Calculated properties

At the MACE-MPA-0 (machine-learned potential) level, W3V5 in Cmmm shows a G_VRH of 76.07 GPa, a Young's modulus E in the Hill approximation of 207.4 GPa, a Poisson's ratio (Voigt–Reuss–Hill average) of 0.363, a longitudinal sound velocity v_l (polycrystalline) of 5.551 km s⁻¹, a transverse acoustic velocity v_T in polycrystalline form of 2.572 km s⁻¹ and a Debye temperature from elastic constants of 353.3 K. According to BEEF-vdW, a neutral vanadium monovacancy (site 2 of 2) in MoNbV2Te8 in Pmm2 (24 atoms/cell) (remark: doubtful) has a total spin moment per cell of 1.792 μB. According to r²SCAN+SOC, W3Ge in Pm-3n has a D(E) averaged from about 0.4 eV below to about 0.4 eV above E_F of 0.442 states/eV per atom. At the r²SCAN+SOC level, Ca3Cu2 in P4/mbm shows a D(E) averaged from about 0.4 eV below to about 0.4 eV above E_F of 0.643 states/eV per atom.